Task: estimate the DFT-LDA result for Sn2Ge2BSi7 (P1) (close pair) (remark: doubtful: the reference from which the result counts may be unsound).
Answer: E(pair) − E(isolated defects) 0.795 eV

Task: estimate the MACE-MPA-0 (machine-learned potential) result for Pd6Se7Cl (Pm) (close pair).
Answer: E(pair) − E(isolated defects) -0.050 eV

Task: estimate the SOGGA result for Be7FeCu8 (Fd-3m) (far pair) (remark: doubtful).
Answer: E(pair) − E(isolated defects) 0.214 eV

Q: What does HSE06+D3(BJ) give for Ti3Sn6S6P2Se10 (Cm) (far pair) (remark: doubtful: it includes the strain energy of another functional's geometry)?
A: The E(pair) − E(isolated defects) is -0.835 eV.

Q: What does HSE06 hybrid DFT give for Ir3Rh15Al16Ga2 (P1) (middle pair) (remark: doubtful: it includes the strain energy of another functional's geometry)?
A: The E(pair) − E(isolated defects) is -0.034 eV.

Task: estimate the WC result for Hf2Nb16C15 (P1) (far pair) (remark: doubtful: it includes the strain energy of another functional's geometry).
Answer: E(pair) − E(isolated defects) 0.128 eV

Task: estimate the SCAN+rVV10 result for SrHf14Si9 (P1) (far pair) (remark: doubtful: it includes the strain energy of another functional's geometry).
Answer: E(pair) − E(isolated defects) 1.115 eV

Task: estimate the DFT (PBEsol) result for BaNb6ZnO9 (Pmm2) (middle pair) (remark: doubtful).
Answer: E(pair) − E(isolated defects) 0.222 eV

Task: estimate the PET-OMat-S (machine-learned potential) result for Ga2Al5SiP2Sb6 (Cm) (middle pair).
Answer: E(pair) − E(isolated defects) 0.238 eV

Task: estimate the HSE06 hybrid DFT result for Sc7TaPt2Pd4Zn2 (R3m) (far pair) (remark: doubtful: it includes the strain energy of another functional's geometry).
Answer: E(pair) − E(isolated defects) -0.451 eV

Q: What does r2SCAN+D4 give for Li18Th9As16Se2 (R3m) (far pair) (remark: doubtful: it includes the strain energy of another functional's geometry)?
A: The E(pair) − E(isolated defects) is 0.062 eV.

Task: estimate the HSE06 hybrid DFT result for Ni7AgB4 (Imma) (middle pair) (remark: doubtful: it includes the strain energy of another functional's geometry).
Answer: E(pair) − E(isolated defects) -0.222 eV

Task: estimate the rev-vdW-DF2 result for SrMo15 (R-3m) (far pair) (remark: doubtful: it includes the strain energy of another functional's geometry).
Answer: E(pair) − E(isolated defects) 0.204 eV

Task: estimate the HSE06+D3(BJ) result for Zr2Pt4S6AsSe5 (Cm) (close pair) (remark: doubtful: it includes the strain energy of another functional's geometry).
Answer: E(pair) − E(isolated defects) -0.087 eV

Task: estimate the SevenNet-l3i5 (machine-learned potential) result for SnPt11Al4 (P4/mmm) (middle pair).
Answer: E(pair) − E(isolated defects) 0.477 eV

Q: What does r2SCAN meta-GGA give for HfIn7Bi8 (Imm2) (middle pair) (remark: doubtful: it includes the strain energy of another functional's geometry)?
A: The E(pair) − E(isolated defects) is -0.234 eV.

Task: estimate the HSE06 hybrid DFT result for Ni7SiAl8 (Fd-3m) (far pair) (remark: doubtful: it includes the strain energy of another functional's geometry).
Answer: E(pair) − E(isolated defects) 0.501 eV

Q: What does r2SCAN+rVV10 give for TiCo7Al8 (Cmmm) (middle pair) (remark: doubtful: the reference from which the result counts may be unsound)?
A: The E(pair) − E(isolated defects) is -0.464 eV.

Task: estimate the SevenNet-0 (machine-learned potential) result for Y4Ru6SiGe9 (P1) (middle pair).
Answer: E(pair) − E(isolated defects) -0.004 eV

Task: estimate the r2SCAN meta-GGA result for Pt14BiSi20 (Pm) (middle pair) (remark: doubtful: the cells may differ in a second way, such as a distortion that only some of them made, so their differences needn't come from the stated change).
Answer: E(pair) − E(isolated defects) -0.083 eV

Q: What does r2SCAN meta-GGA give for Si10C9Br (Cm) (close pair) (remark: doubtful: the cells may differ in a second way, such as a distortion that only some of them made, so their differences needn't come from the stated change)?
A: The E(pair) − E(isolated defects) is -1.919 eV.

Task: estimate the r2SCAN meta-GGA result for Pb4O7Br (Imm2) (close pair) (remark: doubtful).
Answer: E(pair) − E(isolated defects) 0.936 eV

Q: What does PET-MAD-S 1.6 (machine-learned potential) give for Zn2Pt19Ag15 (Cm) (far pair) (remark: doubtful: the cell, or its vacuum, may be too small for this result)?
A: The E(pair) − E(isolated defects) is -0.106 eV.

Q: What does DFT (PBEsol) give for ordered Hg0.25Zn0.75Se0.625S0.125Te0.25 (P1) (close pair) (remark: doubtful: the reference from which the result counts may be unsound)?
A: The E(pair) − E(isolated defects) is -0.084 eV.